DFT results

At the r²SCAN level, Sc3MnCu2 (P4/mmm) shows a Fermi-level density of states of 0.59 per eV per atom. At the r²SCAN level, YSc$_2$Fe (P4/mmm) shows a Fermi-level density of states of 1.23 per eV per atom. According to r²SCAN, Pt$_3$Au (Pm-3m) has a Fermi-level density of states of 0.85 per eV per atom. At the r²SCAN level, BaNiIrGe$_2$ (I-4m2) shows a Fermi-level density of states of 0.48 per eV per atom. At the r²SCAN level, CoP (Pnma) shows a Fermi-level density of states of 0.31 per eV per atom. At the r²SCAN level, Ca2Pd2Al (Immm) shows a Fermi-level density of states of 0.41 per eV per atom. According to r²SCAN, Ba$_4$Ag (P4/nbm) has a Fermi-level density of states of 1.20 per eV per atom. According to r²SCAN, MnAl$_2$Ge (Cmcm) has a Fermi-level density of states of 0.15 per eV per atom. According to r2SCAN+rVV10, Mg2ZnBi2 (Ibam) has a Fermi-level density of states of 0.16 per eV per atom. At the r²SCAN level, KAu$_4$Sn$_6$ (Fddd) shows a Fermi-level density of states of 0.29 per eV per atom. At the r²SCAN level, Ca$_2$AuAl (P2$_1$/m) shows a Fermi-level density of states of 0.66 per eV per atom. At the r²SCAN level, ScMgSi (I4/mmm) shows a Fermi-level density of states of 0.32 per eV per atom. At the r²SCAN level, Y$_{11}$Al$_2$Ge$_8$ (I4/mmm) shows a Fermi-level density of states of 0.37 per eV per atom. According to r²SCAN, ordered Hf$_{0.5}$Zr$_{1.5}$N (P-3m1) has a Fermi-level density of states of 0.68 per eV per atom. According to r²SCAN, Sr$_2$Cu$_3$AgAs$_4$ (P-4m2) has a Fermi-level density of states of 0.37 per eV per atom. At the r²SCAN level, Sc$_3$IrIn$_3$Ge$_2$ (P-62m) shows a Fermi-level density of states of 0.28 per eV per atom. At the r²SCAN level, NbCo$_2$Zn (P4/mmm) shows a Fermi-level density of states of 0.49 per eV per atom. At the r²SCAN level, Y$_8$C$_3$NSe$_4$ (R-3m) shows a Fermi-level density of states of 0.15 per eV per atom. According to r²SCAN, VMoNiIr (Pmmm) has a Fermi-level density of states of 0.59 per eV per atom. At the r²SCAN level, SrCoRuAs$_2$ (I-4m2) shows a Fermi-level density of states of 0.40 per eV per atom. According to r²SCAN, Y$_2$PtAl$_8$ (P4/mmm) has a Fermi-level density of states of 0.27 per eV per atom. According to r²SCAN, HfCu$_6$Zn$_5$ (Cmmm) has a Fermi-level density of states of 0.25 per eV per atom. According to r²SCAN, TaV5 (P63/mmc) has a Fermi-level density of states of 1.11 per eV per atom. At the r²SCAN level, Zr$_3$RhN (Cmcm) shows a Fermi-level density of states of 0.52 per eV per atom. At the r²SCAN level, Pd3Pt2In4 (C2/m) shows a Fermi-level density of states of 0.28 per eV per atom. According to r²SCAN, orthorhombic copper germanium selenide has a Fermi-level density of states of 0.12 per eV per atom. According to r²SCAN, SrRu$_2$Zn$_2$C (P4/mmm) has a Fermi-level density of states of 0.40 per eV per atom. At the r2SCAN+U+rVV10 level, NaV$_2$Br$_6$ (C2/m) shows a Fermi-level density of states of 0.40 per eV per atom. At the r2SCAN+rVV10 level, La4IrAsSe2 (P2/m) shows a Fermi-level density of states of 0.77 per eV per atom. At the r2SCAN+rVV10 level, Y5PtBi2 (Pnma) shows a Fermi-level density of states of 0.48 per eV per atom. At the r²SCAN level, Ni$_3$Cu$_2$Si$_2$ (R-3m) shows a Fermi-level density of states of 0.34 per eV per atom. According to r²SCAN, Mo$_2$Ni$_6$Ir (Fmmm) has a Fermi-level density of states of 0.96 per eV per atom.